With r²SCAN, we obtain for Ag1 In3 La1 Pd2 Y2 (#38) a DOS(EF) of 0.57 per eV per atom.

With HSE06, we obtain for formic acid (CH2O2) a calculated lowest direct bandgap of 7.10 eV and a calculated band gap with SOC of 6.93 eV.